First-principles data

| Crystal | Space group | System | Method | Remark | Result |
|---|---|---|---|---|---|
| Sc3CoIn2 | P4/mmm | at 5 GPa | PBEsol+SOC | doubtful | largest local spin magnetic moment μ<sub>spin</sub> 0.552 Bohr magnetons |
| Re1 S1 Te1 | P6<sub>3</sub>mc | - | r²SCAN+D3(BJ) | - | volumetric mass density 9.277 g/cc; average distance from each atom to its closest neighbor 2.494 angstrom; unit-cell edge length a 3.278 angstrom; lattice constant c 13.31 angstrom; average nearest-neighbor distance at the 6-coordinate Re site 2.562 angstrom |